Computed values

Q: What does r2SCAN meta-GGA give for AlGdTeO6 in P-31c?
A: The energy of formation is -2.56 eV/atom.

Q: What does r2SCAN meta-GGA give for BeAg2SiO4 in I-4?
A: The theoretical band gap is 1.49 eV.

Q: What does r2SCAN meta-GGA give for WGe2 in P6222?
A: The net moment is 0.00 μB/atom.

Q: What does r2SCAN meta-GGA give for the (001) surface of WMo2Tc3Al in P42/mmc?
A: The surface energy is 2.72 J/m2.

Q: What does r2SCAN meta-GGA give for NbGaLiN3 in P2_1?
A: The net moment is 0.00 μB/atom.

Q: What does r2SCAN meta-GGA give for Ga5MgO8 in P4_332?
A: The net moment is 0.00 μB/atom.

Q: What does r2SCAN meta-GGA give for 3C-germanium carbide (temperature: 300)?
A: The lattice thermal conductivity along c at 300 K by the Boltzmann equation in r2SCAN is 287.06 W/(m K) and the rise in the lattice thermal conductivity in r2SCAN at 300 K with one isotope of each element is 308.1 %.

Q: What does r2SCAN meta-GGA give for Ta3Lu2N4 in I4/mmm?
A: The density is 13.94 g/cm³, the energy above competing phases is 158 meV/atom, the cohesive energy is 7.16 eV/atom and the states at Fermi level is 0.28 per eV per atom.

Q: What does r2SCAN meta-GGA give for Zn6Ru in Fm-3m (non-spin-polarized)?
A: The density is 7.85 g/cm³, the cohesive energy is 2.31 eV/atom and the states at Fermi level is 0.412 per eV per atom.

Task: estimate the an independent-particle absorption spectrum (r²SCAN+U) result for Sr2CuO3 (distrontium cuprate) in Immm.
Answer: limiting solar efficiency of a film 100 nm thick 21.8 %

Q: What does r2SCAN meta-GGA give for the zincblende ruthenium carbide (211) surface (remark: may be polar)?
A: The surface energy is 2.57 J/m2.

Task: estimate the optB86b-vdW result for Pt2Os in P-3m1.
Answer: net moment 0.00 μB/atom

Q: What does DFT (PBEsol) give for the Zr2N (221) surface in P4_2/mnm?
A: The work function is 3.22 eV.

Q: What does DFT (PBEsol) give for Au4Ta5Mg3 in P4/mmm?
A: The volume is 17.5 Å³/atom.

Q: What does Boltzmann equation in PET-MAD, on a structure that the potential relaxed and DFT didn't give for Be4RuSi in F-43m (temperature: 300)?
A: The mean width of the phonons, as a share of their frequency, at 300 K by the Boltzmann equation in a learned potential is 0.93 %, the share of the lattice thermal conductivity that is tunnelling between modes at 300 K by the Boltzmann equation in a learned potential is 2.14 %, the share of the heat-carrying phonons' scattering that is by four-phonon collisions at 300 K by the Boltzmann equation in a learned potential is 4.5 % and the free path beyond which half of the heat is carried at 300 K by the Boltzmann equation in a learned potential is 31.4 nm.

Task: estimate the r2SCAN meta-GGA result for LaPd2PtB in P4mm.
Answer: net moment 0.00 μB/atom

Q: What does r²SCAN+rVV10 give for KAgAu in Pmma?
A: The density is 7.28 g/cm³, the energy above competing phases is 83 meV/atom, the cohesive energy is 2.73 eV/atom and the states at Fermi level is 0.30 per eV per atom.

Task: estimate the r²SCAN+rVV10, from the optical spectrum result for Na3C4S in P3m1.
Answer: plasma energy of the free electrons 2.76 eV

Q: What does r²SCAN+rVV10 give for the AuCuAs2Te2 (110) surface in P2_1/c?
A: The surface energy is 0.41 J/m2.

Q: What does Boltzmann equation in PET-MAD, on a structure that the potential relaxed and DFT didn't, with Rb's mass set to 204.4 give for RbLaSiO4 in P212121 (temperature: 300, mass of: Rb, mass: 204.4)?
A: The share of the lattice thermal conductivity that is tunnelling between modes at 300 K by the Boltzmann equation in a learned potential, with one element's mass changed is 12.55 %, the share of the heat-carrying phonons' scattering that is by four-phonon collisions at 300 K by the Boltzmann equation in a learned potential, with one element's mass changed is 5.2 %, the free path beyond which half of the heat is carried at 300 K by the Boltzmann equation in a learned potential, with one element's mass changed is 20.3 nm, the lattice thermal conductivity along a at 300 K by the Boltzmann equation in a learned potential, with one element's mass changed is 2.38 W/(m K), the lattice thermal conductivity along b at 300 K by the Boltzmann equation in a learned potential, with one element's mass changed is 1.93 W/(m K) and the lattice thermal conductivity along c at 300 K by the Boltzmann equation in a learned potential, with one element's mass changed is 1.65 W/(m K).

Q: What does r²SCAN+rVV10 give for AuPtTe4 in P2/m?
A: The density is 9.70 g/cm³, the energy above competing phases is 12 meV/atom, the cohesive energy is 3.56 eV/atom and the states at Fermi level is 0.44 per eV per atom.

Task: estimate the r2SCAN meta-GGA result for Lu2Be2CoGaO8 in P21/c.
Answer: net moment 0.00 μB/atom

Q: What does r2SCAN meta-GGA give for the Cd2HgAu (100) surface in I4/mmm?
A: The surface energy is 0.37 J/m2.

Experiment gives In2Ge2O7 (C2/m) a band gap of 4.43 eV.
Q: What does HSEsol give for thortveitite-type indium germanate in C2/m?
A: The theoretical least direct gap is 4.00 eV and the density is 5.80 g/cm³.